DFT results

TaCo (P63/mmc) by r²SCAN → DOS at the Fermi level (SOC included) 0.84 per eV per atom, binding energy per atom relative to free atoms (SOC included) 6.19 eV atom⁻¹
ordered TaW₀.₈Mo₀.₂ (P4/mmm) by r²SCAN → DOS at the Fermi level (SOC included) 0.76 per eV per atom
titanium iridium sulfide (Ti₂IrS₆) (C2/m) by r2SCAN+rVV10 → DOS at the Fermi level (SOC included) 0.28 per eV per atom, binding energy per atom relative to free atoms (SOC included) 5.00 eV atom⁻¹
intermetallic Ti₅MoPt₄ (P4/mmm) by r²SCAN → DOS at the Fermi level (SOC included) 0.97 per eV per atom